strontium zirconate (SrZrO₃) (space group C2/c), (001) surface plane, slab thickness = 8.3 Å by HSE -> calculated band gap 5.0 eV
KLiCu₂Br₄ (001) surface (space group I222), slab thickness = 8.3 Å by PBEsol+D3(BJ) -> calculated band gap 2.4 eV
K₂SrCdBi₂ (space group P4̄m2) by HSE -> calculated band gap 0.6 eV
ScAuAgGa (110) surface (space group F4̄3m), slab thickness = 6.9 Å by TM -> calculated band gap 0.0 eV
SrAl2As2 (space group P63/mmc), (11-20) surface, 4.0 Å film by vdW-DF2 -> calculated band gap 0.7 eV
HfTa₂Nb₂ (101̄0) surface (space group R3̄m), slab thickness = 10.9 Å by HSE -> calculated band gap 0.0 eV
scandium(III) sulfide (Sc₂S₃) (space group P3̄m1), 2D slab, 3-layer stack by HSE06+D3 -> calculated band gap 2.8 eV [experiment: bulk Sc2S3 (Fddd): band gap 2.8 eV]
IrRhNi₂Al₄ (110) surface (space group P4/mmm), slab thickness = 6.2 Å by HSE -> calculated band gap 0.0 eV